{"compound": "WMo6(11-20) surface", "space_group": "No. 148", "system": "thickness t = 5.9 Å", "method": "SevenNet-0 (machine-learned potential)", "surface energy γ [J/m2]": 2.81}
{"compound": "tantalum mononitride", "space_group": "No. 164", "system": "neutral Ta vacancy (V(Ta)), 36-atom simulation cell, N-rich chemical potentials", "method": "SevenNet-0 (machine-learned potential)", "ΔE_f [eV]": -1.25}
{"compound": "Si6Ge3CSn2", "space_group": "P1", "system": "Sb substituting for Ge (next to 1 Ge, 1 Si and 2 Sn), 1 in 12", "method": "DFT-r2SCAN", "remark": "doubtful: it includes the strain energy of another functional's geometry", "ΔE_sub [eV]": 0.76}
{"compound": "LiBGeO4", "space_group": "I-4", "system": "(100) surface, 6.8 Å film", "method": "DFT-PBEsol", "surface energy γ [J/m2]": 1.24}